Computed values

reduced-density amorphous InGaZnO$_4$ (ρ = 5.53 g cm⁻³), O atom (bonded to 1 In, 1 Ga and 1 Zn; 3.58 Å from the defect) at an O vacancy (charge 0; the missing O was bonded to 2 In and 2 Ga; nearest metals Ga at 1.7 Å, In at 1.8 Å, In at 2.4 Å, Ga at 2.5 Å and In at 3.3 Å) by r2SCAN (remark: such values missed their lab check; a learned potential made the glass) => ¹⁷O quadrupole coupling constant (C_Q) 4.98 MHz, quadrupole asymmetry parameter η 0.53
amorphous InGaZnO_x (In/Ga/Zn molar ratio 2/1/1), O atom (bonded to 2 In and 1 Ga; 2.87 Å from the defect) at an O vacancy (charge +2; the missing O was bonded to 3 In and 1 Zn; nearest metals In at 2.2 Å, In at 2.6 Å, Zn at 2.7 Å, In at 2.7 Å and In at 3.3 Å) by r2SCAN (remark: such values missed their lab check; a learned potential made the glass; includes a lasting rearrangement of the glass) => ¹⁷O quadrupole coupling constant (C_Q) 3.51 MHz, quadrupole asymmetry parameter η 0.37